compound, symmetry, theory, ⟨ε_2^inter⟩ (800–2500 nm)
rhombohedral Ti₃Rh₄Au, "R3̄m, rhombohedral", r2SCAN, 36
Sm2Pd2Pb, P4/mbm, r2SCAN, 35
Pd3Cu3In2, Pmmm, r2SCAN, 40
orthorhombic TaPdB, "Cmcm, orthorhombic", r2SCAN, 26
tetragonal RuRh₄Pt₄, "I4/mmm, tetragonal", r2SCAN, 97
tetragonal Fe₂Si (diiron silicide), "P4/mmm, tetragonal", r2SCAN, 28
rhombohedral CaHfSb₂, "R3̄m, rhombohedral", r2SCAN+rVV10, 14
Ni5B16, Pmma, r2SCAN, 32
monoclinic Ni₂CoSe₆, "C2/m, monoclinic", r2SCAN+rVV10, 25
orthorhombic Hf₃Rh₂CuGaAl₂, "Amm2, orthorhombic", r2SCAN, 30
Hf3Pd2Al4, C2/m, r2SCAN, 35
orthorhombic HoNiGe₃, "Cmmm, orthorhombic", r2SCAN, 26
orthorhombic ZrGe (zirconium monogermanide), "Cmcm, orthorhombic", r2SCAN, 34
hexagonal CaRh₄B, "P6/mmm, hexagonal", r2SCAN, 48
orthorhombic CrTe₂ (chromium ditelluride), "Cmce, orthorhombic", r2SCAN+rVV10, 14
orthorhombic La₃Au₄Ge₄, "Immm, orthorhombic", r2SCAN, 29
UPSe, P4/nmm, r2SCAN, 19
hexagonal TbCuPb, "P6₃mc, hexagonal", r2SCAN, 14
MgAg2Au, I-4m2, r2SCAN, 20
Ag7Au4Sb, C2/m, r2SCAN, 48
orthorhombic BaCuSb₂, "Cmcm, orthorhombic", r2SCAN+rVV10, 12
orthorhombic La₃Ni₂Cu₂Si₄, "Immm, orthorhombic", r2SCAN, 29
tetragonal LaNiP, "I4₁md, tetragonal", r2SCAN, 21
monoclinic NiRu₃As₆P₂, "P2/m, monoclinic", r2SCAN, 10